revTPSS predicts that orthorhombic ordered Ta0.75Nb0.25C (Cmmm) (under uniaxial strain of -3% in the [010] direction, other dimensions fixed) has a N(E) within ~0.2 eV of EF of 0.321 states/eV per atom.

GGA-PBE gives B2 cobalt aluminide (Pm-3m) a density ρ of 6.156 g/cm³, an average nearest-neighbour interatomic distance of 2.469 Å, a lattice constant a of 2.851 Å and a shortest interatomic distance involving Co of 2.469 Å. In the lab, CoAl (Pm-3m) shows a density of 6.14 g/cm³ (B2, from lattice parameters) and a = 2.86 Å (CsCl type).

BLYP gives rhombohedral Fe4Co (R-3m) a net magnetic moment μ of 2.4 μB per atom.

BLYP predicts that hexagonal Co6PtNi (P-6m2) (+2% axial strain in the [11-20] direction) has a N(E) within ~0.2 eV of EF of 0.691 states/eV per atom, a spin polarisation in the vicinity of the Fermi level of -52.92 % and a largest single-site spin moment (m_max) of 1.667 μ_B.

SevenNet-l3i5 (machine-learned potential) gives monoclinic Sn2HfRuO6 (C2/m) a polycrystalline shear modulus in the Voigt-Reuss-Hill approximation of 49.06 GPa, a modulus of elasticity (Hill average) of 133.4 GPa, a νH of 0.359, a longitudinal sound speed in the polycrystalline material of 5.354 km/s, an aggregate shear-wave velocity VS of 2.509 km/s and a ΘD (elastic) of 357.1 K.

PET-MAD-S 1.6 (machine-learned potential) predicts that hexagonal ZnPb (P-6m2) (remark: without LO-TO splitting) has a highest-frequency Γ mode without LO–TO splitting of 135 cm⁻¹.

optB86b-vdW gives trigonal HfMoSe4 (P-3m1) (remark: doubtful: it includes the strain energy of another functional's geometry) a heat of formation of -0.9 eV atom⁻¹.

rigid-ion Morse (force field) gives orthorhombic titanium orthosilicate (Pmc21) a polycrystalline shear modulus in the Voigt-Reuss-Hill approximation of 30.09 GPa, a modulus of elasticity (Hill average) of 63.27 GPa, a νH of 0.051, a longitudinal sound speed in the polycrystalline material of 5.591 km/s, an aggregate shear-wave velocity VS of 3.845 km/s and a ΘD (elastic) of 466.8 K.